Calculated properties

At the r2SCAN+rVV10 level, the etch step (*NH)2(*O)SiF + HF(g) → (*NH)2SiF2 + *OH (HF breaking the Si-O back bond) on amorphous Si2N2O with 1.7 NH2, 3.4 OH and 3.4 NH per nm² (at the Si that starts bonded to F at 1.59, O at 1.64, N at 1.69 and N at 1.71 Å, whose 1.64 Å bond breaks, 1.18 nm² cell) (remark: its edge-sharing tetrahedra may be unusually reactive; one patch of a glass that a learned potential made; one site of one small amorphous model; the surface is metastable, as it has a lower form) shows a Si–F distance of the newly created bond at the product geometry of 1.59 Å and an O–H distance of the newly created bond at the product geometry of 0.97 Å.
At the RPBE//r2SCAN+rVV10 level, the etch step (*N)3Si(NH2) + HF(g) → (*N)3SiF + NH3(g) (HF replacing NH2, with a neighbouring group of the surface as the proton's relay) on β-Si3N4(10-10) with 4.5 NH2 and 4.5 NH per nm² (1.32 nm² cell) (remark: not checked against measurements) shows an E<sub>ads</sub> of the reactant (negative if bound) of -0.51 eV, a ΣE(isolated products) − ΣE(isolated reactants) of -1.19 eV, an energy of reaction from infinitely separated reactants to surface-bound products prior to desorption of -1.21 eV and an E<sub>des</sub> of the gaseous product of 0.01 eV.
At the ωB97M(2)//PBE0-D3(BJ) level, the gas-phase reaction Al(CH2CHCH2)(CH3)2 → Al(CH2CHCH2)(CH3) + CH3 (remark: not checked against measurements) shows an enthalpy of reaction at 298 K of 339.8 kJ mol⁻¹.
At the binary-encounter-Bethe (BEB) theory on Hartree-Fock orbitals with an ωB97M-V threshold level, gaseous SrCp2 (name: bis(cyclopentadienyl)strontium) (remark: not checked against measurements) shows a total electron ionization cross section at 70 eV of 25.6 Å², a total electron ionization cross section at 100 eV of 24.5 Å², a total electron ionization cross section at 200 eV of 19.0 Å², a total electron ionization cross section at 500 eV of 10.9 Å² and a total electron ionization cross section at 1000 eV of 6.59 Å².
At the LAK on r2SCAN geometries level, a Ga atom (bonded to 4 O at 1.79 to 1.94 Å) (the higher in coupling of 2 such) in amorphous Ga-Zn oxide (Ga:Zn = 1:5) (defect-free, quenched sample 2) (remark: such values missed their lab check; a learned potential made the glass; the sign means little, as η is near 1) shows a ⁷¹Ga quadrupolar coupling constant C_Q of -19.9 MHz.
According to r²SCAN, interstitial H near the interface of Hf<sub>0.5</sub>Zr<sub>0.5</sub>O<sub>2</sub>/SiO<sub>2</sub> on Si(001) (2.8 Å into the amorphous SiO2 from interface 3, the second interface of SiO2 with Hf0.5Zr0.5O2, bonded to 1 O at charge +1, bonded to 1 Si at charge -1, Fermi level at the VBM of Si, against H2 molecules) (remark: one site in one model; not checked against measurements) has a formation energy of the +1 charge state of 0.23 eV.
According to PBEsol on HSE06 geometries, an oxygen–silicon divacancy (Va<sub>O</sub>–Va<sub>Si</sub>) in quartz (O<sub>2</sub>Si) (P3<sub>2</sub>21) (charge +1, spin 1/2, about C1 symmetry, nucleus: Si with 4 O at 1.57 to 1.90 Å, 1.9 Å from the atom with the most spin) (remark: this charge is never the stable one) has a N↑ − N↓ in the atom's Voronoi cell of -0.002 electrons.
According to HSE06-D3(BJ)//r2SCAN+rVV10, the etch step (*Si)3SiCl + HCl(g) → (*Si)2SiCl2 + *SiH (HCl breaking the Si-Si back bond) on Si(111), with one Cl on each top Si atom (1.15 nm² cell) (remark: not checked against measurements) has a reactant adsorption energy before reaction (negative means binding) of -0.16 eV.
According to r2SCAN with spin–orbit coupling + Boltzmann transport with a constant relaxation time, GeNb<sub>3</sub>S<sub>6</sub> (P6<sub>3</sub>/mcm) (after r2SCAN structural relaxation) (remark: the same calculation in r2SCAN missed its lab check on Hall coefficients for a constant mean free path; so anisotropic that a polycrystal's value can lie far from the mean) has a low-field Hall coefficient R<sub>0</sub> for H ∥ a at T = 295 K of 7.78 ×10⁻¹⁰ m³/C, a 295 K low-field ordinary Hall coefficient (B along c, electrons negative, holes positive) of 13.0 ×10⁻¹⁰ m³/C and an ordinary Hall coefficient R<sub>0</sub> in the weak-field limit at 295 K, averaged over directions (negative for electron-like carriers) of 9.50 ×10⁻¹⁰ m³/C.
At the r2SCAN ΔSCF on r2SCAN+rVV10 geometries level, a Cl atom (bonded to Mo, and to Ge of the surface) of intact adsorbed MoO2Cl2 on bare Ge(100) slab with p(2×2) dimer buckling (surface coverage 0.78 nm⁻²) (remark: not checked against measurements) shows a ΔBE(Cl 2p3/2) vs. Cl bonded to Mo in MoO<sub>2</sub>Cl<sub>2</sub>(g) of -2.71 eV, an initial-state term of ΔE<sub>B</sub>(Cl 2p3/2) relative to Cl attached to Mo in MoO<sub>2</sub>Cl<sub>2</sub> gas of -0.27 eV and a screening contribution to the Cl 2p3/2 binding energy shift with respect to Cl bound to Mo in gaseous MoO<sub>2</sub>Cl<sub>2</sub> of -2.44 eV.
At the rev-vdW-DF2 level, the reaction CF3C(O)O* → CF3CO* + O* on Ir(211) shows a d(C–O) at the transition state for the bond being cleaved of 1.90 Å, a magnitude of the imaginary frequency at the transition state in the rigid-slab approximation of 255 cm-1, a transition-state net Bader charge of the adsorbate of -0.99 e and a zero-point energy contribution to the forward activation barrier of -0.07 eV.
According to ωB97M(2)//PBE0-D3(BJ), the gas-phase reaction Al(N(CH3)2)2(EtCp) → AlH(N(CH3)2)(EtCp) + CH3NCH2 (remark: not checked against measurements) has an enthalpy of reaction at 298 K of 148.0 kJ mol⁻¹.
At the DFT-LDA level, Pca2₁ Hf<sub>0.5</sub>Zr<sub>0.5</sub>O<sub>2</sub> with 6.25% Zn on cation sites, compensated by vacancies on 3.12% of O sites (fully relaxed Hf<sub>15</sub>Zr<sub>15</sub>Zn<sub>2</sub>O<sub>62</sub> supercell, one special quasi-random structure) (remark: not checked against measurements) shows a calculated electronic band gap (counting any defect levels) of 3.59 eV.
At the LC-ωPBE-D3(BJ)/SMD//B3LYP-D4 level, the reaction of H<sub>2</sub>O with GeH(OH)<sub>3</sub> in water to give H<sub>2</sub> and Ge(OH)<sub>4</sub> (non-ionized species at 1 mol·L⁻¹ in pure water, solvent not modeled explicitly) (remark: checked against only a few measurements) shows a Δ<sub>r</sub>G(25 °C) of -12.5 kJ mol⁻¹.
According to B2GP-PLYP-D3(BJ)//ωB97X-D3(BJ), the gas-phase electron-impact dissociative ionization RuI(CO)<sub>4</sub> + e⁻ → I⁺ + Ru(CO)<sub>4</sub> + 2e⁻ (remark: not checked against measurements; includes a large, rough spin-orbit shift) has an E<sub>th</sub> (thermochemical, 0 K) of 12.10 eV.
According to r2SCAN+rVV10, calcium- and zirconium-codoped wurtzite AlN, with 4.17% and 4.17% of cation sites occupied, respectively (fully relaxed Al<sub>44</sub>Ca<sub>2</sub>Zr<sub>2</sub>N<sub>48</sub> supercell, one special quasi-random structure) (remark: this method missed its lab check) has an ordinary component of the high-frequency dielectric tensor, E ⊥ c of 4.43 and an ε∞ (E ∥ c) of 4.63.